Calculated properties

compound; space group; case; method; V/N [Å³ per atom]
Rb2KAs; P6_3/mmc; (0001) in-plane biaxial strain of +0.5%; DFT-PBEsol; 40.0
In4Al2P5As; P3m1; +0.8% biaxial strain in the (0001) plane; PET-OMAD-S (machine-learned potential); 24.4
Ba2PbTe3; P-3m1; (0001) in-plane biaxial strain of +1%; hybrid DFT (HSE06); 40.9
ZrSnS2Se2; Cm; -; PET-MAD-S 1.6 (machine-learned potential); 25.5
Sc4Ag2CuAl; R-3m; -; HSE03; 19.5
GeH3Cl; Cmc21; -1% biaxial strain in the (001) plane; HSE06+D3; 16.8
Pb2ZrO4; I4/mmm; under 12 GPa pressure; DFT-PBEsol; 14.4
Ca3RuS6; R-3c; -; DFT-PBEsol; 21.3
Ti3SiB; Cmcm; under 4 GPa pressure; DFT (r2SCAN); 13.8
Cr3Ni; Pm-3n; -; MEAM (force field); 12.1
FeCo2Pt5Ni2; P2/m; -; DFT-PBEsol; 13.0
Zr3Te; I-4; -; HISS; 22.7
NpTe; Fm-3m; -; DFT (r2SCAN); 31.1
Y4LuP5; I4/m; -; DFT (r2SCAN); 22.6
CSe2; P-3m1; -; DFT (LDA); 15.7
MgLa3O; Pm-3m; under 2 GPa pressure; DFT (r2SCAN); 26.0